Calculated properties

| crystal | space group | system | theory | remark | result |
|---|---|---|---|---|---|
| kesterite-type SnZnCu2S4 | - | ε_biax = +3.6% in the (001) plane | vdW-DF3-opt1 | - | strain energy Es 12.06 meV per atom; average in-plane normal stress (+ tensile, − compressive) 2.690 GPa |
| ZnNiCoZr | F-43m | +1% [111] uniaxial strain | PET-OMat-S (machine-learned potential) | - | strain energy Es 0.752 meV per atom; applied uniaxial stress (σ > 0 for tension) 1.671 GPa |
| h-MgO | - | ε_biax = -1.5% in the (11-20) plane | rigid-ion Morse (force field) | - | strain energy Es 2.213 meV per atom; average in-plane normal stress (+ tensile, − compressive) -2.077 GPa |
| Cu | - | [001]–[110] shear strain: +5.4% | HSEsol | doubtful | strain energy Es 6.193 meV per atom |